Calculated properties

* double perovskite Ca3TeO6, conduction-band electrons: HSE06 with spin–orbit coupling Seebeck coefficient at 600 K (doping 1e+18 per cm³) -511 μV/K, Seebeck coefficient at 600 K (doping 1e+19 per cm³) -315 μV/K, Seebeck coefficient at 600 K (doping 1e+20 per cm³) -145 μV/K, Seebeck coefficient at 600 K (doping 1e+21 per cm³) -73 μV/K
* orthorhombic Cu2GeO3 [Imm2], conduction-band electrons: HSE06 with spin–orbit coupling highest power factor over relaxation time (300 K) 2.7 ×10¹⁰ W/(m K² s), highest power factor over relaxation time (600 K) 7.4 ×10¹⁰ W/(m K² s), highest power factor over relaxation time (900 K) 13 ×10¹⁰ W/(m K² s)
* orthorhombic BaSrAl4O8 [Imm2]: r2SCAN meta-GGA strongest infrared line 787 cm-1, strongest infrared line's intensity 1153 km/mol, total infrared intensity 8435 km/mol, highest polar longitudinal frequency 961 cm-1
* orthorhombic Co2C [Pnnm]: r2SCAN meta-GGA vibrational free energy (50 K) 65 meV/atom, vibrational free energy (100 K) 64 meV/atom, vibrational free energy (200 K) 55 meV/atom, vibrational free energy (298 K) 39 meV/atom, vibrational free energy (600 K) -48 meV/atom, vibrational free energy (1000 K) -218 meV/atom